Computed values

* reaction Ti(CH3)Cl3* → TiCl3* + CH3* on Al-terminated γ-TiAl(110) precovered with 17.5 Al per nm², in-plane cell area 1.37 nm²: harmonic transition-state theory on r2SCAN+rVV10//rev-vdW-DF2 (remark: the same calculation in rev-vdW-DF2 missed its lab check on clean surfaces' barriers; the path may rise further; only an estimate, as no saddle converged; the slab's lower magnetic state isn't used; may be too fast, as any rise to the separated fragments isn't counted) log10 of the forward rate constant in s⁻¹ (200 °C) 11.8, log10 of the forward rate constant in s⁻¹ (300 °C) 11.9, log10 of the forward rate constant in s⁻¹ (400 °C) 12.0, log10 of the reaction probability per collision from the gas (300 °C) -0.9